Calculations on p-type conduction in SnSi2O6 (#15) with r²SCAN with spin–orbit coupling yield a Seebeck coefficient at 900 K and a carrier concentration of 1e+18 cm⁻³ of 839 μV K⁻¹, a Seebeck coefficient at 900 K and a carrier concentration of 1e+19 cm⁻³ of 641 μV K⁻¹, a Seebeck coefficient at 900 K and a carrier concentration of 1e+20 cm⁻³ of 442 μV K⁻¹ and a Seebeck coefficient at 900 K and a carrier concentration of 1e+21 cm⁻³ of 243 μV K⁻¹.

With r2SCAN meta-GGA, we obtain for HfTiO4 (P1) (at 300 K) a median heat-carrier MFP of 39 nm, a median vg (heat carriers) of 2.8 km/s and a median τ of heat-carrying phonons of 13 ps.

With r²SCAN+rVV10 and r²SCAN, we obtain for Al2Se3 (Cc) (remark: signs depend on the cell's orientation) a d31 of -0.3 pC/N, a d32 of 0.4 pC/N, a d33 of 0.0 pC/N and a d35 of 0.7 pC/N.

With r2SCAN meta-GGA, we obtain for CuCoAlSe4 (P4122) a square root of the c-axis mean-square displacement (MSD) of Se at 298 K of 0.085 Å and a Se RMS displacement ⊥ c at 298 K of 0.084 Å.